DFT results

At the HSE06+D3(BJ) level, V2S in P4/nmm shows a calculated band gap E_g of 0.00 eV.
At the DFT (PBEsol) level, tetragonal Cs2AlCl5 in I4mm shows a wavenumber of the lowest-lying optical phonon at the Brillouin zone centre (negative if imaginary) of 36.83 cm-1, a mean electronic dielectric constant ε_∞ of 2.576, a mean long-wavelength refractive index of 1.605 and a signed birefringence (n_ε − n_ω) of -0.026.